Simulation summary

[r2SCAN+U, at the excited state's structure] LaOBr in P4/nmm, No. 129: depth of Ce³⁺'s 5d level below the conduction band = 0.41 eV
[r2SCAN+U, at the excited state's structure] Gd(OH)2Cl in P21/m: depth of Ce³⁺'s 5d level below the conduction band = 0.52 eV